Calculated properties

With HSE06@PBE, we obtain for BiGaO<sub>3</sub> in P6<sub>3</sub>/mmc (at 3 GPa) a calculated band gap of 2.45 eV.